First-principles data

Q: What does DFT-PBEsol give for a (100)-oriented surface of GeSi₃ (space group Fmm2, #42) (5.8-Å-thick slab passivated with hydrogen)?
A: The γ (relative to bulk and molecular H₂) is 0.242 J m⁻².